DFT results

When the reaction Mo((CH3)3CN)2(N(CH3)2)2* → Mo((CH3)3CN)2(CH3NCH2)(N(CH3)2)* + H* on Mo(110) precovered with 24.0 B per nm² (A = 1.75 nm²) is calculated with harmonic transition-state theory on r²SCAN+rVV10//rev-vdW-DF2 (remark: the same calculation in rev-vdW-DF2 missed its lab check on clean surfaces' barriers; the barrier may be too high, as the path starts above the reactants' lowest state; the search may have missed a lower arrangement of the layer), the log10 of the forward rate coefficient in s⁻¹ at 200 °C is -4.8, the log10 of the forward rate coefficient in s⁻¹ at 300 °C is -1.7, the log10 of the forward rate coefficient in s⁻¹ at 400 °C is 0.5, the log10 of the reverse rate constant in s⁻¹ at 300 °C, per site at unit coverages is -3.1 and the common logarithm of the reaction probability per molecule striking the surface from the gas at 300 °C is 0.0.
We ran harmonic transition-state theory on RPBE//rev-vdW-DF2 on H transfer from adsorbed CH3CH2C to the Ni/Si-terminated NiSi(010) surface (unit cell with b < a < c) to give CH3CHC* and H* and found that its log10 of the forward rate coefficient in s⁻¹ at 200 °C is 6.0, its log10 of the forward rate coefficient in s⁻¹ at 300 °C is 7.1, its log10 of the forward rate coefficient in s⁻¹ at 400 °C is 7.9 and its log10 of the reverse rate constant in s⁻¹ at 300 °C, per site at unit coverages is 6.2.
When the reaction Ir(CH2CHCHCH2)(Cp)* + O* → Ir(Cp)* + CH2CHCHCH2O* on Ir(211) is calculated with harmonic transition-state theory on rev-vdW-DF2 (remark: this method missed its lab check on barriers; the barrier may be far too high, as the path may not begin at the reactant's lowest pose; only an estimate, as no saddle converged), the log10 k_fwd (s⁻¹ per site, unit coverages) at 200 °C is -10.0, the log10 k_fwd (s⁻¹ per site, unit coverages) at 300 °C is -5.6, the log10 k_fwd (s⁻¹ per site, unit coverages) at 400 °C is -2.6 and the log10 of the reverse rate constant in s⁻¹ at 300 °C, per site at unit coverages is -14.5.
When NH3(ads) → NH2(ads) + H(ads) on Ru(0001) at a CH precoverage of 9.8 nm⁻² (A = 1.02 nm²) is calculated with harmonic transition-state theory on RPBE//rev-vdW-DF2 (remark: the barrier may be too high, as the path starts above the reactants' lowest state), the log10 of the forward rate coefficient in s⁻¹ at 200 °C is 0.1, the log10 of the forward rate coefficient in s⁻¹ at 300 °C is 2.2, the log10 of the forward rate coefficient in s⁻¹ at 400 °C is 3.8 and the log10 of the reverse rate constant in s⁻¹ at 300 °C, per site at unit coverages is 1.9.
When CH4(ads) → CH3(ads) + H(ads) on Rh(111) at a CHC precoverage of 4.0 nm⁻² (A = 1.01 nm²) is calculated with harmonic transition-state theory on optB88-vdW//rev-vdW-DF2 (remark: the same calculation in rev-vdW-DF2 missed its lab check on clean surfaces' barriers; the surface itself rearranges; the layer rearranges into a lower form than its reference), the log10 of the forward rate coefficient in s⁻¹ at 200 °C is 2.1, the log10 of the forward rate coefficient in s⁻¹ at 300 °C is 3.5, the log10 of the forward rate coefficient in s⁻¹ at 400 °C is 4.5, the log10 of the reverse rate constant in s⁻¹ at 300 °C, per site at unit coverages is 7.6 and the log10 of the reactive sticking probability at 300 °C, assuming no blocking by the layer is -6.7.
We ran harmonic transition-state theory on r²SCAN+rVV10//rev-vdW-DF2 on the reaction Ti(CH3)2Cp2* + H* → Ti(CH3)2(Cp)* + CpH* on Si-terminated C54-TiSi2(111) (remark: the same calculation in rev-vdW-DF2 missed its lab check on barriers; only an estimate, as no saddle converged) and found that its log10 k_fwd (s⁻¹ per site, unit coverages) at 200 °C is -8.7, its log10 k_fwd (s⁻¹ per site, unit coverages) at 300 °C is -4.8, its log10 k_fwd (s⁻¹ per site, unit coverages) at 400 °C is -2.0 and its log10 of the reverse rate constant in s⁻¹ at 300 °C, per site at unit coverages is -1.7.
We ran harmonic transition-state theory on r²SCAN+rVV10//rev-vdW-DF2 on the conversion of adsorbed WHF5 and adsorbed hydrogen into adsorbed WF5 and adsorbed H2 on W(110) (remark: the same calculation in rev-vdW-DF2 missed its lab check on barriers; only an estimate, as no saddle converged) and found that its log10 k_fwd (s⁻¹ per site, unit coverages) at 200 °C is 6.3, its log10 k_fwd (s⁻¹ per site, unit coverages) at 300 °C is 7.6, its log10 k_fwd (s⁻¹ per site, unit coverages) at 400 °C is 8.6 and its log10 of the reverse rate constant in s⁻¹ at 300 °C, per site at unit coverages is 6.2.
When Ni(cyclo-CCHCHCHCH)(NO)* → Ni(NO)* + cyclo-CCHCHCHCH* on Ni(111) is calculated with harmonic transition-state theory on r²SCAN+rVV10//rev-vdW-DF2 (remark: the same calculation in rev-vdW-DF2 missed its lab check on barriers; a ligand is bound by another atom than usual; close to its periodic image, so may depend on the cell's size), the log10 of the forward rate coefficient in s⁻¹ at 200 °C is 0.6, the log10 of the forward rate coefficient in s⁻¹ at 300 °C is 2.7, the log10 of the forward rate coefficient in s⁻¹ at 400 °C is 4.2 and the log10 of the reverse rate constant in s⁻¹ at 300 °C, per site at unit coverages is 11.8.
We ran harmonic transition-state theory on RPBE//rev-vdW-DF2 on the reaction CH3CHC* → CH2CHC* + H* on Al-terminated RuAl(100) and found that its log10 of the forward rate coefficient in s⁻¹ at 200 °C is -1.1, its log10 of the forward rate coefficient in s⁻¹ at 300 °C is 1.2, its log10 of the forward rate coefficient in s⁻¹ at 400 °C is 2.8 and its log10 of the reverse rate constant in s⁻¹ at 300 °C, per site at unit coverages is 0.5.
When AlH(acac)* → AlH* + acac* on Co(0001) (acac: acetylacetonate) is calculated with harmonic transition-state theory on rev-vdW-DF2 (remark: this method missed its lab check on barriers), the log10 of the forward rate coefficient in s⁻¹ at 200 °C is -3.9, the log10 of the forward rate coefficient in s⁻¹ at 300 °C is -1.3, the log10 of the forward rate coefficient in s⁻¹ at 400 °C is 0.6 and the log10 of the reverse rate constant in s⁻¹ at 300 °C, per site at unit coverages is 10.7.
When the reaction Cu(dmap)2* → Cu(CH3N(CH3)CH2C(CH3)O)(dmap)* + H* on Al-terminated θ-CuAl2(001) precovered with 21.9 Cu per nm² (1.83 nm² cell, dmap: 1-dimethylamino-2-propoxide) is calculated with harmonic transition-state theory on r²SCAN+rVV10//rev-vdW-DF2 (remark: the same calculation in rev-vdW-DF2 missed its lab check on clean surfaces' barriers; the surface itself rearranges; a bond is so stretched that an adsorbate may be little more than its pieces; the layer has a lower arrangement that the search missed; the barrier may be far too high, as the path may not begin at the reactant's lowest pose; the layer rearranges into a lower form than its reference; the layer is metastable; may be too fast, as any rise to the separated fragments isn't counted), the log10 of the forward rate coefficient in s⁻¹ at 200 °C is 0.7, the log10 of the forward rate coefficient in s⁻¹ at 300 °C is 3.0 and the log10 of the forward rate coefficient in s⁻¹ at 400 °C is 4.6.
We ran harmonic transition-state theory on RPBE//rev-vdW-DF2 on the reaction Si2Cl6* → 2 SiCl3* on Si-terminated NiSi2(111) (remark: a lower path, on which other bonds change too, may exist; only an estimate, as no saddle converged; the reactant is unbound in this method, so this means little) and found that its log10 of the forward rate coefficient in s⁻¹ at 200 °C is -3.8, its log10 of the forward rate coefficient in s⁻¹ at 300 °C is -0.9 and its log10 of the forward rate coefficient in s⁻¹ at 400 °C is 1.2.
We ran harmonic transition-state theory on RPBE//rev-vdW-DF2 on CH3CH(CH3)O(a) → CH3C(CH3)O(a) + H(a) on the Al-terminated (110) face of Al3Ti and found that its log10 of the forward rate coefficient in s⁻¹ at 200 °C is -2.9, its log10 of the forward rate coefficient in s⁻¹ at 300 °C is 0.0, its log10 of the forward rate coefficient in s⁻¹ at 400 °C is 2.0 and its log10 of the reverse rate constant in s⁻¹ at 300 °C, per site at unit coverages is 11.2.
When ScCl3* → ScCl2* + Cl* on Al-precovered Al/Sc-terminated Al3Sc(111) (16.4 Al/nm²) (A = 1.16 nm²) is calculated with harmonic transition-state theory on rev-vdW-DF2 (remark: this method missed its lab check on clean surfaces' barriers; the surface itself rearranges; the barrier may be too high, as the path starts above the reactants' lowest state; the layer rearranges into a lower form than its reference; may be too fast, as any rise to the separated fragments isn't counted), the log10 of the forward rate coefficient in s⁻¹ at 200 °C is 1.5, the log10 of the forward rate coefficient in s⁻¹ at 300 °C is 3.5 and the log10 of the forward rate coefficient in s⁻¹ at 400 °C is 4.9.
When scission of surface-bound AlH(CH3)2Cl into surface-bound AlH(CH3)Cl and CH3 on the Al/Rh termination of RhAl(110) is calculated with harmonic transition-state theory on rev-vdW-DF2 (remark: this method missed its lab check on barriers; a bond is so stretched that an adsorbate may be little more than its pieces; only an estimate, as no saddle converged), the log10 of the forward rate coefficient in s⁻¹ at 200 °C is 12.9, the log10 of the forward rate coefficient in s⁻¹ at 300 °C is 12.9 and the log10 of the forward rate coefficient in s⁻¹ at 400 °C is 12.8.
We ran harmonic transition-state theory on optB88-vdW//rev-vdW-DF2 on dissociation of adsorbed SiHCl3 into adsorbed SiHCl2 and an adsorbed Cl atom on Si-terminated IrSi(011) (axes b < a < c) (remark: the same calculation in rev-vdW-DF2 missed its lab check on barriers; the path may rise further; only an estimate, as no saddle converged) and found that its log10 of the forward rate coefficient in s⁻¹ at 200 °C is 10.4, its log10 of the forward rate coefficient in s⁻¹ at 300 °C is 10.7, its log10 of the forward rate coefficient in s⁻¹ at 400 °C is 10.9, its log10 of the reverse rate constant in s⁻¹ at 300 °C, per site at unit coverages is -2.6 and its common logarithm of the reaction probability per molecule striking the surface from the gas at 300 °C is -0.8.